Simulation summary

Calculations on V$_{3}$Co in No. 223 (-3% uniaxial strain along [001], other dimensions held) with MEAM (force field) yield an energy relative to the unstrained cell of 9.174 meV/atom and a uniaxial stress, positive in tension of -7.800 GPa.
Calculations on Sn2PtS3Se3 in P3m1 (-1% uniaxial strain along [1-100]) with r2SCAN+D3(BJ) yield an energy relative to the unstrained cell of 0.925 meV/atom and a uniaxial stress, positive in tension of -1.262 GPa.
Calculations on Sc$_{5}$Ag$_{4}$Zn in No. 123 (-4.5% uniaxial strain along [110]) with PBEsol (remark: doubtful) yield an energy relative to the unstrained cell of 11.18 meV/atom.
With PET-MAD-S 1.6+D3(BJ) (machine-learned potential), we obtain for ordered K0.25Rb0.75LiTe in I4mm (biaxially strained by -1% in the (001) plane) an energy relative to the unstrained cell of 0.679 meV/atom and a mean in-plane stress, positive in tension of -0.361 GPa.
With SevenNet-l3i5 (machine-learned potential), we obtain for scheelite LuNbO$_{4}$ in No. 88 (+2.4% biaxial strain in the (001) plane, other dimensions held) an energy relative to the unstrained cell of 15.47 meV/atom and a mean in-plane stress, positive in tension of 7.899 GPa.
With r2SCAN, we obtain for CdHg3Zn4Se8 in P3m1 (-1.6% biaxial strain in the (10-10) plane) an energy relative to the unstrained cell of 3.677 meV/atom and a mean in-plane stress, positive in tension of -1.421 GPa.
Calculations on InAl$_{2}$As$_{3}$ in No. 44 (+1% uniaxial strain along [001]) with GFN1-xTB (tight binding) yield an energy relative to the unstrained cell of 0.239 meV/atom and a uniaxial stress, positive in tension of 0.346 GPa.
Calculations on In$_{3}$GaTe$_{4}$ in No. 47 (-2.4% uniaxial strain along [010]) with PET-OMAD-S (machine-learned potential) yield an energy relative to the unstrained cell of 3.428 meV/atom and a uniaxial stress, positive in tension of -1.744 GPa.
With r2SCAN+D3(BJ), we obtain for PdO$_{2}$F$_{2}$ in No. 2 (+0.8% biaxial strain in the (100) plane) an energy relative to the unstrained cell of 0.326 meV/atom and a mean in-plane stress, positive in tension of 0.825 GPa.
With MACE-MPA-0 (machine-learned potential), we obtain for Co$_{3}$Si in No. 194 (+3% uniaxial strain along [1-100], other dimensions held) an energy relative to the unstrained cell of 8.293 meV/atom and a uniaxial stress, positive in tension of 7.972 GPa.
With EAM (force field), we obtain for Zr2CoNi in Amm2 (-1% uniaxial strain along [001]) (remark: doubtful: it relaxed to a cell whose proportions differ from the given one's by over 8%) an energy relative to the unstrained cell of 0.853 meV/atom and a uniaxial stress, positive in tension of -1.766 GPa.
With PET-OMat-S (machine-learned potential), we obtain for Rb$_{2}$Cu$_{2}$TiS$_{4}$ in No. 132 (+1% biaxial strain in the (001) plane) an energy relative to the unstrained cell of 1.151 meV/atom and a mean in-plane stress, positive in tension of 0.768 GPa.
Calculations on CsKTi2O12I2 in C2 (+2.4% biaxial strain in the (001) plane) with PBEsol yield an energy relative to the unstrained cell of 3.449 meV/atom and a mean in-plane stress, positive in tension of 1.470 GPa.
Calculations on TiNiSi-type TiPtGe (-2.25% biaxial strain in the (001) plane) with PET-OMat-S (machine-learned potential) yield an energy relative to the unstrained cell of 13.75 meV/atom and a mean in-plane stress, positive in tension of -6.345 GPa.
With GFN1-xTB (tight binding), we obtain for B$_{7}$N$_{3}$P$_{3}$As in No. 44 (+0.8% uniaxial strain along [001]) an energy relative to the unstrained cell of 0.663 meV/atom and a uniaxial stress, positive in tension of 2.836 GPa.
With MACE-MPA-0 (machine-learned potential), we obtain for TiMo$_{3}$ in No. 225 (+3% biaxial strain in the (111) plane, other dimensions held) an energy relative to the unstrained cell of 40.33 meV/atom and a mean in-plane stress, positive in tension of 12.84 GPa.
With SevenNet-l3i5 (machine-learned potential), we obtain for PtPdGeSi in No. 6 (+2% uniaxial strain along [001], other dimensions held) an energy relative to the unstrained cell of 3.433 meV/atom and a uniaxial stress, positive in tension of 3.352 GPa.
Calculations on Y$_{7}$Ni$_{2}$TeSe in No. 44 (-0.5% uniaxial strain along [001]) with MACE-MPA-0 (machine-learned potential) yield an energy relative to the unstrained cell of 0.132 meV/atom and a uniaxial stress, positive in tension of -0.320 GPa.
With GFN1-xTB (tight binding), we obtain for SnPb$_{2}$Si$_{13}$ in No. 111 (+1.2% biaxial strain in the (001) plane) an energy relative to the unstrained cell of 2.136 meV/atom and a mean in-plane stress, positive in tension of 1.154 GPa.
Calculations on Ca3SiO in Imma (-1% uniaxial strain along [100]) with PBEsol yield an energy relative to the unstrained cell of 0.865 meV/atom and a uniaxial stress, positive in tension of -1.267 GPa.
Calculations on Cu2HgSnSSe3 in Cm (-1% uniaxial strain along [001]) with vdW-DF-cx yield an energy relative to the unstrained cell of 0.359 meV/atom and a uniaxial stress, positive in tension of -0.468 GPa.
Calculations on InAlO$_{3}$ in No. 161 (-1% biaxial strain in the (0001) plane) with PET-MAD-S 1.6 (machine-learned potential) yield an energy relative to the unstrained cell of 3.208 meV/atom and a mean in-plane stress, positive in tension of -5.080 GPa.
Calculations on Te in No. 152 (+3.6% shear strain between [11-20] and [1-100]) with PET-MAD-S 1.6+D3(BJ) (machine-learned potential) yield an energy relative to the unstrained cell of 1.432 meV/atom and a shear stress of 0.331 GPa.
Calculations on ZrSPo in No. 62 (+3% uniaxial strain along [100]) with vdW-DF2 yield an energy relative to the unstrained cell of 5.369 meV/atom and a uniaxial stress, positive in tension of 1.855 GPa.